Simulation summary

Calculations on the reaction O-H* + Si2Cl6 → O-Si(SiCl3)Cl2* + HCl (first ligand exchange; SiCl3 = trichlorosilyl) on GaN(0001), with OH on three in four of the top Ga atoms and H₂O on the rest (in-plane supercell area 1.05 nm²) with transition-state theory on ωB97M-V//r2SCAN+rVV10 (remark: r2SCAN+rVV10 missed its lab check on barriers; a more strongly bound state lies off this path; other bonds change too; the polar slab has an unscreened field) yield a log10 of the rate constant of crossing the barrier in s⁻¹ (from the adsorbed state, 100 °C) of 7.0, a log10 of the rate constant of crossing the barrier in s⁻¹ (from the adsorbed state, 200 °C) of 8.6, a log10 of the rate constant of crossing the barrier in s⁻¹ (from the adsorbed state, 300 °C) of 9.6 and a log10 of the rate constant of crossing the barrier in s⁻¹ (from the adsorbed state, 400 °C) of 10.4.